Crystal & System & Theory & Remark & (+1/0) charge transition level above the VBM of GaAs [eV] & (0/-1) charge transition level above the VBM of GaAs [eV] \\
\hline
arsenic vacancy near the interface between Al₂O₃ and Ga-terminated GaAs(001) & depth 1.7 Å in GaAs from interface 1, upper cation-terminated GaAs(001)/Al₂O₃ interface & TASK & one site in one model; a metastable level in HSE06; includes a wider rearrangement of the stack; the same calculation in HSE06 missed its lab check & 0.82 & 1.03 \\